{"compound": "TiPdSi2", "space_group": "Pmn2_1", "method": "vdW-DF", "remark": "doubtful: it includes the strain energy of another functional's geometry", "formation enthalpy [eV per atom]": -0.3}